At the DFT-r2SCAN level, CdTe (F-43m) at a substitutional N doping level of 2.3×10²⁰ cm⁻³ (Te-site dopant fraction x = 1.56%) (periodically repeated neutral impurity, at the pure host's r2SCAN+rVV10 lattice constants, SOC not included) (remark: not checked against measurements) shows a Fermi velocity relative to that of the undoped band, corrected for supercell zone folding of 0.96, a spectral weight of the unfolded band at the Fermi surface of 97 %, a N band character at EF of 1.2 % and a replaced-atom character of the undoped band at the Fermi surface of 1.3 %.
At the DFT-r2SCAN level, 4H-SiC (P63mc) with Mg on 2.78% of the Si sites (1.3×10²¹ cm⁻³) (periodic array of neutral dopants, site beside 4 C (quasi-cubic), at the undoped r2SCAN lattice, site symmetry 3m, no spin-orbit coupling) (remark: not checked against measurements; another form is close in energy, and other methods may prefer it) shows an unfolded valence-band group velocity relative to the undoped host at the one-hole-per-dopant Fermi level of 0.84, an unfolded valence-band spectral weight retained at the filling level for one hole per dopant atom of 66 %, a Mg contribution to the valence band at the one-hole-per-dopant level of 1.4 % and a percentage of valence-band character on the replaced atom in the pristine host at the Fermi energy set by one hole per dopant of 0.8 %.
At the TASK on r2SCAN+rVV10 geometries level, 2H-WS2 (P63/mmc) containing 2.3×10²¹ cm⁻³ substitutional I_S defects (6.25% of S sites) (bulk layered structure, periodically repeated neutral impurities, r2SCAN+rVV10 lattice of the pure host, spin-orbit coupling not included) (remark: not checked against measurements) shows a Fermi velocity relative to that of the undoped band, corrected for supercell zone folding of 1.07, a spectral weight of the unfolded band at the Fermi surface of 79 %, an I band character at EF of 6.3 % and a replaced-atom character of the undoped band at the Fermi surface of 2.6 %.
According to LAK on r2SCAN geometries, Ga-substituted InP (F-43m, In-site dopant fraction 6.25%, dopant concentration 1.2×10²¹ cm⁻³) (periodically repeated neutral impurity, at the pure host's r2SCAN+rVV10 lattice constants, SOC not included) (remark: not checked against measurements) has a conduction band velocity renormalization v/v_undoped at the nominal Fermi level for one electron per dopant (corrected for Brillouin-zone folding) of 1, a spectral weight retained by the unfolded CB at the energy that one electron per dopant would fill it to of 93 %, a relative Ga weight in conduction-band states at the one-electron-per-dopant filling level of 6.0 % and a replaced-atom character of the undoped conduction band at the energy corresponding to a filling of one electron per dopant of 3.7 %.
At the TASK on r2SCAN geometries level, GaSb (F-43m) at a substitutional Cd doping level of 5.5×10²⁰ cm⁻³ (Ga-site dopant fraction x = 3.12%) (periodically repeated neutral impurity, at the pure host's r2SCAN+rVV10 lattice constants, SOC not included) (remark: not checked against measurements) shows a Fermi velocity relative to that of the undoped band, corrected for supercell zone folding of 0.98, a spectral weight of the unfolded band at the Fermi surface of 91 %, a Cd band character at EF of 2.3 % and a replaced-atom character of the undoped band at the Fermi surface of 0.7 %.
According to DFT-r2SCAN, S-substituted BP (F-43m, P-site dopant fraction 6.25%, dopant concentration 2.7×10²¹ cm⁻³) (periodic neutral impurities, r2SCAN lattice of the undoped host, spin-orbit coupling neglected) (remark: not checked against measurements) has a Fermi velocity relative to that of the undoped band, corrected for supercell zone folding of 0.97, a spectral weight of the unfolded band at the Fermi surface of 93 %, a S band character at EF of 7.1 % and a replaced-atom character of the undoped band at the Fermi surface of 3.9 %.
According to TASK on r2SCAN geometries, GaN (space group P63mc) with 1.39% Hf occupancy of the Ga sites (6.1×10²⁰ Hf atoms per cm³) (periodic neutral impurities, r2SCAN lattice of the undoped host, spin-orbit coupling neglected) (remark: not checked against measurements) has a Fermi velocity relative to that of the undoped band, corrected for supercell zone folding of 0.99, a spectral weight of the unfolded band at the Fermi surface of 98 %, a Hf band character at EF of 0.6 % and a replaced-atom character of the undoped band at the Fermi surface of 0.5 %.
According to LAK on r2SCAN geometries, Sb-substituted cubic SrTiO3 (Pm-3m) ([Sb] = 6.2×10²⁰ cm⁻³, 3.7% of Ti sites) (periodic neutral impurities, r2SCAN lattice of the undoped host, spin-orbit coupling neglected) (remark: not checked against measurements; forms that distort the whole host were lower) has a Fermi velocity relative to that of the undoped band, corrected for supercell zone folding of 0.98, a spectral weight of the unfolded band at the Fermi surface of 89 %, a Sb band character at EF of 0.1 % and a replaced-atom character of the undoped band at the Fermi surface of 3.6 %.